First-principles data

Compound & Symmetry & Method & Remark & Energy of mixing ΔE$_{mix}$ (reference states: SnGe$_2$SiTe$_8$ and SnGe$_2$SiS$_8$, both in space group P-4) [meV atom⁻¹] \\
\hline
SnGe$_2$SiTe$_2$S$_6$ & P1, No. 1 & SCAN+rVV10 & doubtful: it includes the strain energy of another functional's geometry & 19.91 \\
SnGe$_2$SiTe$_4$S$_4$ & P2, No. 3 & SCAN+rVV10 & doubtful: it includes the strain energy of another functional's geometry & 24.21 \\
SnGe2SiTe5S3 & P1 & PBEsol+D3(BJ) & doubtful: it includes the strain energy of another functional's geometry & 5.343 \\